Calculated properties

We ran RPBE on rescaled r2SCAN geometries on a free-standing wire, 1.69 nm across and running along [100], of RhSi in P2$_{1}$3 (82 atoms per repeat, as Rh41Si41) (remark: this method missed its lab check on elements' work functions; partly reconstructed from the ideal cut) and found that its WF is 4.54 eV.

When the exit-channel complex of the gas-phase ZrH$_{3}$F + SiH$_{4}$ → ZrH$_{4}$ + SiH$_{3}$F ligand exchange (singlet) is calculated with ωB97X-D3(BJ), the entropy with respect to the infinitely separated reactants (298 K, 1 bar) is -141.6 J/(mol K), the Zr–Si distance for the extra bond between the two reactants is 2.61 angstrom, the Mayer bond order of the extra zirconium–silicon bond connecting the two reactant fragments is 0.61, the Zr–H distance for the extra bond between the two reactants is 2.10 angstrom, the Mayer bond order of the extra zirconium–hydrogen bond connecting the two reactant fragments is 0.28 and the H–Si distance for the extra bond between the two reactants is 1.71 angstrom.

We ran HSE06 on Pd$_\text{Ta}$ in ferroelectric LiTaO$_{3}$ in R3c (with the pure elements as reservoirs) (remark: an unsure finite-size correction; a hybrid suits this metal reservoir poorly; not checked against measurements) and found that its energy of formation for net charge -5 with the electron chemical potential at the VBM is 29.04 eV.

When OsSi in Pm-3m is calculated with r²SCAN (remark: not checked against measurements), the bulk Sharvin conductance per unit area in the [011] direction at 300 K is 0.457 ×10¹⁵ S/m².

When dissociation of adsorbed SiH$_{3}$N(CH$_{3}$)$_{2}$ into SiH$_{2}$N(CH$_{3}$)$_{2}$* and H* on Si-terminated MoSi$_{2}$(112) (tetragonal phase) bearing 4.0 N(CH$_{3}$)$_{2}$ per nm² (1.24 nm² cell) is calculated with rev-vdW-DF2 (remark: the surface itself rearranges), the d(Si–H) at the transition state for the bond being cleaved is 1.82 angstrom, the modulus of the imaginary harmonic frequency of the transition structure on a rigid slab is 333 cm⁻¹, the net Bader charge on the adsorbate in the activated complex is -0.30 e and the ΔE$_{ZPE}$‡ for the forward reaction is -0.04 eV.

When O_i near the m-HfO$_{2}$(001)/a-SiO$_{2}$ interface (0.3 Å into the monoclinic HfO2 from interface 2, bonded to 2 O at charge +2, bonded to 2 Hf + 1 Si at charge -2) is calculated with HISS (remark: one site in one model; the same calculation in HSE06 missed its lab check), the effective Hubbard correlation energy U of the defect at charge -1 is -0.47 eV.

When the reaction O-H* + AlMe3 → O-AlMe2* + CH4 (first ligand exchange) on 4H-SiC(0001) passivated by one OH per top Si atom (0.98 nm² cell) is calculated with r2SCAN+rVV10 (remark: this method missed its lab check on barriers; a lower path may exist; on the hexagonally stacked one of this polytype's two terraces), the E(TS) − E(adsorbed reactants) is 0.47 eV, the barrier height measured from the separated reactants is -0.37 eV, the backward activation energy from the adsorbed product complex is 2.24 eV and the overall activation energy (maximum energy increase from any state to any later state, including desorption) is 0.47 eV.

We ran DD-PBE0 on HSE06 geometries on the S$_\text{O}$-S$_\text{O}$ complex in ZnO (charge +1, spin 1/2, about Cs symmetry, nucleus: O with 4 Zn at 1.93 to 1.99 Å, 3.36 Å from the atom with the most spin, mean of 2 alike) (remark: this charge is never the stable one) and found that its ¹⁷O A$_{iso}$ is -8.42 MHz, its ¹⁷O dipolar hyperfine coupling T (A∥ = a$_{iso}$ + 2T) is -6.71 MHz, its ¹⁷O NQCC is -0.62 MHz and its spin density integrated over the atom's Voronoi cell is 0.040 electrons.

When the band of the C-H stretch of CH bonded to two C, Ir and Pt (2 modes per cell) at the reacting site after the step Pt(MeCp)Me3 → C9H15Pt* + H* (Pt(MeCp)Me3 dissociates at a C-H bond of the ring's methyl) on bare Ir(111) (1.0 nm² cell) is calculated with PBEsol (remark: such values missed their lab check in r2SCAN+rVV10; the product may have lower forms), the intensity-weighted average harmonic wavenumber is 3086 cm⁻¹.

We ran PBEsol ΔSCF on r2SCAN+rVV10 geometries on a C atom (bonded to 3 H and C; one of 4 alike) of intact adsorbed Hf(OEt)4 on amorphous Al$_{2}$O$_{3}$ surface with OH at an areal density of 7.2 nm⁻² (coverage 0.45 per nm²) (remark: not checked against measurements; one small patch, and a learned potential made the glass; the surface is metastable, as it has a lower form; a bond of the surface opens) and found that its core-level C 1s binding-energy shift (relative to C bonded to 3 H and C in gaseous Hf(OEt)4) is -0.66 eV.

When the V$_\text{Sn}$-Sb$_\text{Sn}$ complex in tetragonal rutile SnO$_{2}$ (charge -2, spin 1/2, about C1 symmetry, nucleus: Sn with 6 O at 2.06 to 2.07 Å, 3.56 Å from the atom with the most spin) is calculated with PBEsol on HSE06 geometries (remark: not fully relaxed; the isotropic part lacks core polarization), the Fermi contact term of the ¹¹⁹Sn hyperfine interaction is 36.9 MHz and the anisotropic ¹¹⁹Sn hyperfine coupling constant b (A∥ = a + 2b) is -0.95 MHz.

We ran LC-ωPBE-D3(BJ)/SMD//B3LYP-D4 with no outer waters on [WO$_{4}$]2- + C$_{4}$H$_{6}$O$_{5}$ = [WO$_{2}$(C$_{4}$H$_{3}$O$_{5}$)(OH)]2- + H$_{2}$O (aqueous) (ligand, in any protonation state: L-malate) (remark: not checked against measurements, and ωB97M-V/SMD's mean absolute error on binding constants is 9.3 log units) and found that its log K$_{eq}$ at 25 °C is 15.8.

We ran r2SCAN+rVV10 on a neighbouring Nb_W + C_Se defect pair in a free-standing 2H-WSe$_{2}$ monolayer (remark: such values missed their lab check) and found that its (2-/-) double acceptor level above the valence band is 2.03 eV, its (2-/-) double acceptor level below the conduction band is -0.33 eV and its charge-state transition energy E(-1/-2) on the absolute vacuum scale is -3.31 eV.

When the removal of one surface atom as SiS(g) on silicon (100) surface, initially bare with p(2×2) buckled dimers, with 13.5 × 10¹⁴ S atoms/cm² adsorbed (1.18 nm² cell) is calculated with HSE06//r2SCAN+rVV10 (remark: not checked against measurements; a rebuilt layer, which a real surface needn't reach; an upper bound), the energy cost of removal at the easiest site found, with any ligands abstracted from the surface is 4.63 eV.

We ran r2SCAN ΔSCF on r2SCAN+rVV10 geometries on an N atom (in C10H18HfNO; bonded to 2 C and Hf) of the adsorbed product of the step O-Hf(C5H5)(NMe2)2* + iPrOH → O-Hf(C5H5)(NMe2)(OiPr)* + HNMe2 (earlier: HfCp(NMe2)3 binds at O-H and loses NMe2 as HNMe2) on hydroxylated α-cristobalite SiO$_{2}$(101) (single silanols, 4.9 OH/nm²) (coverage 0.61 per nm²) (remark: not checked against measurements; the product may have lower forms) and found that its nitrogen 1s core-electron binding-energy shift relative to N bonded to 2 C and Hf in gaseous HfCp(NMe2)3, averaged over 3 such atoms is 0.30 eV, its initial-state component of the N 1s core-level shift (CLS) with respect to N bonded to 2 C and Hf in the free HfCp(NMe2)3 molecule, averaged over the 3 such atoms is 0.81 eV and its screening contribution to the N 1s binding-energy shift relative to N bonded to 2 C and Hf in cyclopentadienyltris(dimethylamido)hafnium vapour, averaged over 3 such atoms is -0.51 eV.

When thermal ALD of RhAl on Al/Rh-terminated RhAl(110) from Rh(Me-amd)(CO)2, then Al(CH3)2Cl, then H2 (doses: 10 Pa for 2 s then 100 Pa for 10 s then 100 Pa for 10 s, with 5 s purges, Me-amd: N,N'-dimethylacetamidinate) is calculated with a mean-field microkinetic model on r2SCAN+rVV10//rev-vdW-DF2 (worse than guessing on published processes) (remark: this model missed its lab check; growth from the precursor alone may be false; the precursor already loosens a ligand as it lands; the model has no sink for the precursor's carbon, so any that stays limits growth; unlimited, CVD-like growth from an endless supply of gas, off the film's composition), the net Al GPC at 200 °C is 75 atoms/nm² and the net Rh GPC at 200 °C is 360 atoms/nm².

We ran RPBE + harmonic transition-state theory on rescaled rev-vdW-DF2 geometries and vibrations on S out-diffusion at the Al-terminated (110) face of γ-TiAl (indices of the four-atom cell, 1.5 S atoms/nm², from its most stable site 2.15 to 5 Å deep to that up to 2.15 Å deep) (remark: not checked against measurements; metastable, as a structure with a displaced host atom lies lower) and found that its decadic logarithm of the 200 °C rate coefficient in s⁻¹ is -4.9, its decadic logarithm of the 300 °C rate coefficient in s⁻¹ is -1.7 and its decadic logarithm of the 400 °C rate coefficient in s⁻¹ is 0.5.

When the reaction TiCpCl3(g) + 7/6 Si3H8(g) → TiSi2(s) + 3/2 SiCl2(g) + 5/2 C2H2(g) + 14/3 H2(g) is calculated with ωB97M(2) with measured sublimation enthalpies and rev-vdW-DF2's formation energy of the solid (remark: the same calculation in ωB97M-V missed its lab check), the ΔH$_{rxn}$(298 K) is 6.65 eV.

When a Ga atom (bonded to 4 O; 3.82 Å from the defect) at interstitial H (charge -1; as H on metal; nearest metals Zn at 1.6 Å, Zn at 1.8 Å, Zn at 2.6 Å, Ga at 2.9 Å and Ga at 3.4 Å) in amorphous multicomponent oxide with In, Ga and Zn cations in a mole ratio of 1:3:6 is calculated with LAK on r2SCAN geometries (remark: such values missed their lab check; a learned potential made the glass; usually not the lowest form at this charge; includes a lasting rearrangement of the glass), the ⁷¹Ga quadrupole coupling constant (C_Q) is -21.4 MHz.

When barium and niobium co-doped o-ZrO$_{2}$ (Pbcn), dopant contents 6.25% Ba and 12.5% Nb of cation sites (stress-free, one quasi-random Zr26Nb4Ba2O64 cell) is calculated with PBEsol (remark: not checked against measurements), the theoretical energy band gap (counting any defect levels) is 3.16 eV.

When Bi on Se's site in GeAsSe in Pnna is calculated with DD-RSH-CAM (remark: spin-orbit coupling matters here, and is left out; a charge may not be stable; this method missed its lab check), the (+/3+) transition level above the valence band is 0.00 eV and the (+/3+) transition level below the conduction band is 2.46 eV.

When Al$_\text{i}$ in AlN (net spin 0 μB at charge +1 and 1 μB at charge 0) is calculated with HISS (remark: such values missed their lab check), the vertical electron photoionization energy of the defect in charge state 0 is 2.05 eV and the E$_{em}$^vert (h⁺ capture, initial q = 0) is 4.57 eV.

When PF$_{3}$ adlayer on Al-terminated Ni$_{2}$Al$_{3}$(10-11) (1.21 nm² cell) is calculated with rev-vdW-DF2 (remark: at best metastable in rev-vdW-DF2), the work function at an adsorbate density of 2.5 nm⁻² is 5.04 eV, the average QTAIM (Bader) charge per adsorbate at 2.5 nm⁻² is -1.85 e, the work function at an adsorbate density of 3.3 nm⁻² is 5.42 eV and the average QTAIM (Bader) charge per adsorbate at 3.3 nm⁻² is -1.71 e.

We ran B3LYP-D4/C-PCM with no outer waters on the aqueous species Sr(NH$_{2}$OH)(OH)(H$_{2}$O)$_{6}$⁺ (dodecahedral, singlet, ligand bound by 1 amine N, protonated at O on N; ligand, in any protonation state: hydroxylamine) and found that its maximum harmonic vibrational wavenumber is 3854 cm⁻¹.

When the V$_\text{Ge}$-As$_\text{Ge}$ complex in Ge (at the measured lattice, charge -2, spin 1/2, about Cs symmetry, nucleus: Ge with 4 Ge at 2.46 to 2.51 Å, 4.45 Å from the atom with the most spin, mean of 2 alike) is calculated with HSE06 (remark: probably depends on the cell's size; sensitive to the k-mesh), the spin density integrated over the atom's Voronoi cell is 0.013 electrons, the local s-channel spin population (PAW-sphere projection) is 0.002 electrons and the p-orbital spin population in the atom's PAW sphere is 0.007 electrons.

We ran RPBE on r2SCAN+rVV10 geometries on a shorted capacitor of wurtzite AlN (0001) between Pt(111) electrodes (8 cation planes thick, fcc Pt strained to fit the film, single domain, with 1/3 O added for each outermost cation at its top interface, at the top electrode) (remark: the same calculation in r2SCAN+rVV10 missed its lab check; an electrode reconstructed; an interface reacted; includes any change in the interface's bonding) and found that its change in electron Schottky barrier height on polarization reversal (P away from minus toward the electrode) is 1.08 eV.

When the etch step (*N)2(*NH)SiF + HF(g) → (*N)(*NH)SiF2 + *NH (HF breaking the Si-N back bond (to *N)) on β-Si$_{3}$N$_{4}$(0001) surface with 6.0 OH groups and 6.0 NH groups per nm² (1.50 nm² cell) is calculated with transition-state theory on r2SCAN+rVV10 (remark: this method missed its lab check on barriers; a higher saddle may lie on the way; the saddle may be that of another motion; the surface is metastable, as it has a lower form), the log₁₀[k(25 °C)/s⁻¹] for reaction from the adsorbed complex is -10.1, the log₁₀[k(250 °C)/s⁻¹] for reaction from the adsorbed complex is -0.7 and the log₁₀[k(600 °C)/s⁻¹] for reaction from the adsorbed complex is 4.2.

We ran r²SCAN on an O atom (bonded to 1 In and 2 Ga; 2.94 Å from the defect) at an O vacancy holding one H (charge +1; as H on metal; the missing O was bonded to 2 In, 1 Ga and 1 Zn; nearest metals Ga at 1.8 Å, Zn at 2.3 Å, In at 2.6 Å, In at 2.9 Å and In at 3.1 Å) in amorphous multicomponent oxide with In, Ga and Zn cations in a mole ratio of 3:1:1 (remark: such values missed their lab check; a learned potential made the glass) and found that its C_Q(¹⁷O) is 5.11 MHz and its asymmetry η$_{Q}$ of the quadrupole coupling tensor is 0.19.

We ran PBEsol ΔSCF on r2SCAN+rVV10 geometries on a Mo atom (in Cl4Mo; bonded to 4 Cl, and to 2 Ag of the surface) of the adsorbed product of the step MoCl5 → MoCl4* + Cl* on bare Ag(111) (coverage 0.87 per nm²) (remark: not checked against measurements; may be in another magnetic state; the product may have lower forms; less sure for a transition metal in a compound) and found that its Mo 3d5/2 core-level shift vs. Mo bonded to 6 C in gaseous molybdenum hexacarbonyl (adsorbate-free surface work function added) is -2.97 eV.

We ran HISS on F interstitial in an amorphous In-Zn mixed oxide (In:Zn = 2:1 by moles of metal) (mean over sites) (remark: a learned potential made the glass; not checked against measurements; a lower hop is often missed; one hop doesn't show how mobile it is) and found that its lowest single-jump migration energy of F (charge -1) is 1.06 eV.

When the H interstitial near the amorphous Al$_{2}$O$_{3}$/monolayer MoS$_{2}$ interface (5.7 Å into the amorphous Al2O3 from interface 2, bonded to 1 O at charge +1, bonded to 2 Al at charge -1) is calculated with TASK (remark: one site in one model; one charge is only metastable; the same calculation in HSE06 missed its lab check), the trap level E$_{t}$(0/-1) measured from E$_{V}$ of the MoS$_{2}$ monolayer is -0.18 eV.

When an O atom (bonded to 2 In and 2 Ga; 3.62 Å from the defect) at an O vacancy (charge +2; the missing O was bonded to 3 In and 1 Zn; nearest metals In at 2.3 Å, In at 2.3 Å, Zn at 2.5 Å, In at 2.5 Å and Ga at 3.4 Å) in amorphous multicomponent oxide with In, Ga and Zn cations in a mole ratio of 3:2:1 is calculated with r²SCAN (remark: such values missed their lab check; a learned potential made the glass; includes a lasting rearrangement of the glass), the C_Q(¹⁷O) is -1.57 MHz and the asymmetry η$_{Q}$ of the quadrupole coupling tensor is 0.41.